H-covered InP(001)-2×2, neutral Cd atom on In's site, one H on each dimer, 1.39 nm² cell; HSE06-D3(BJ)//r²SCAN+rVV10 (remark: r2SCAN+rVV10 missed its lab check; its electronic state is in doubt); segregation energy from the tenth atomic layer to the second atomic layer (negative if favourable): -0.40 eV; segregation energy from the tenth atomic layer to the fourth atomic layer (negative if favourable): -0.33 eV; segregation energy from the tenth atomic layer to the sixth atomic layer (negative if favourable): -0.04 eV; segregation energy from the tenth atomic layer to the eighth atomic layer (negative if favourable): -0.04 eV